Computed values

| Formula | Symmetry | Case | Theory | Absolute Seebeck coefficient S(T = 300 K) at doping level N = 1e+18 cm⁻³ [μV/K] | Absolute Seebeck coefficient S(T = 300 K) at doping level N = 1e+19 cm⁻³ [μV/K] | Absolute Seebeck coefficient S(T = 300 K) at doping level N = 1e+20 cm⁻³ [μV/K] | Absolute Seebeck coefficient S(T = 300 K) at doping level N = 1e+21 cm⁻³ [μV/K] |
|---|---|---|---|---|---|---|---|
| La3AgGeS7 | No. 173 | n-type carriers | r2SCAN with spin–orbit coupling | -570 | -373 | -183 | -52 |